Task: estimate the PET-OMat-S (machine-learned potential) result for ordered Ga0.875Al0.125Bi in P-4m2.
Answer: elastic constant C44 24.44 GPa

Task: estimate the DFT-r2SCAN result for TaNbO5 in Pmm2.
Answer: calculated smallest direct gap 3.006 eV

Q: What does MACE-MPA-0 (machine-learned potential) give for ZnInGaO4 (indium gallium zinc oxide) in Imma?
A: The energy of formation is -1.77 eV/atom.

Task: estimate the rSCAN result for β-quartz silica (at 4 GPa).
Answer: calculated band gap 6.36 eV
Measurements on SiO2 (phase not stated) at ambient pressure find a band gap of 9.0 eV (indirect).

Task: estimate the DFT-r2SCAN result for Mn2NiCu in R3m (+3.6% shear strain between [0001] and [11-20]).
Answer: mean distance to the nearest neighbour 2.398 Å, shortest distance from Ni to its first shell of neighbours 2.447 Å and longest distance from Ni to its first shell of neighbours 2.559 Å

Q: What does DFT-PBEsol give for Sr2HfRuO6 in C2/m?
A: The density of states within about 0.2 eV of the Fermi level is 0.275 states/eV per atom, the spin polarisation near the Fermi level is -96.75 % and the largest spin moment on one atom is 1.059 μB.

Task: estimate the DFT-PBEsol result for RbTiSSe in Pmm2 (remark: doubtful: it includes the strain energy of another functional's geometry).
Answer: energy of formation -1.01 eV/atom

Q: What does DFT-PBEsol give for WAl in Cmmm?
A: The volume is 15.1 Å³/atom.

Task: estimate the DFT (LDA) result for TaWSe4 in P-3m1 (+1% biaxial strain in the (0001) plane, other dimensions held).
Answer: density of states within about 0.4 eV of the Fermi level 0.364 states/eV per atom

Task: estimate the MACE-MPA-0 (machine-learned potential) result for Y2Sc2InN5 in I4mm (-1% biaxial strain in the (001) plane).
Answer: energy relative to the unstrained cell 2.849 meV/atom and mean in-plane stress, positive in tension -3.450 GPa

Q: What does SevenNet-l3i5+D3(BJ) (machine-learned potential) give for ordered In0.5Al1.5O3 in R3?
A: The bulk modulus is 209 GPa.

Task: estimate the PET-MAD-S 1.6 (machine-learned potential) result for Na2AuP in Cmcm (-0.5% uniaxial strain along [001]) (remark: without LO-TO splitting).
Answer: top optical phonon 345 cm-1